Computed values

Calculations on a neutral nitrogen vacancy defect (site 2 of 4) in CN4Ti3V2 (space group I4mm, tetragonal) (simulation box of 50 atoms) with HSE03 yield a N(E) within ~0.4 eV of E_F of 0.358 states/eV per atom.

With PBEsol, we obtain for Co2CuHf4Rh (space group P4/mmm, tetragonal) (remark: doubtful: the cells may be in different spin or electronic states, so their differences needn't come from the stated change) a N(E) within ~0.4 eV of E_F of 0.903 states/eV per atom.